Computed values

Task: estimate the transition-state theory on optB88-vdW//r2SCAN+rVV10 result for tricarbonyl(trimethylenemethane)ruthenium adsorbed on a full inhibitor layer of benzoic acid (bound by PhCOOH + OH* → C7H5O2* + H2O; 0.7 per nm²) on methylated a-SiO<sub>2</sub> (SiOCH model) with 2.8 Si-CH<sub>3</sub> and 1.4 OH per nm² (surface cell area 1.45 nm²) (remark: not checked against measurements; one patch of a glass that a learned potential made; the slab may have a lower form; with estimated vibrations).
Answer: Arrhenius activation energy of molecular desorption at 250 °C 0.69 eV, base-10 logarithm of the rate constant for desorption of the intact molecule in s⁻¹ at 150 °C 9.3, base-10 logarithm of the rate constant for desorption of the intact molecule in s⁻¹ at 250 °C 10.9 and base-10 logarithm of the rate constant for desorption of the intact molecule in s⁻¹ at 350 °C 12.0

Task: estimate the transition-state theory on optB88-vdW//r2SCAN+rVV10 result for MoF6 adsorbed on (0001) face of ruthenium with atomic oxygen adsorbed in one of every four hcp hollows (2×2 periodicity) (surface cell area 1.01 nm²) (remark: not checked against measurements).
Answer: Arrhenius activation energy of molecular desorption at 250 °C 0.71 eV, base-10 logarithm of the rate constant for desorption of the intact molecule in s⁻¹ at 150 °C 8.3, base-10 logarithm of the rate constant for desorption of the intact molecule in s⁻¹ at 250 °C 9.9, base-10 logarithm of the rate constant for desorption of the intact molecule in s⁻¹ at 350 °C 11.0 and base-10 logarithm of the rate constant for desorption of the intact molecule in s⁻¹ at 450 °C 11.8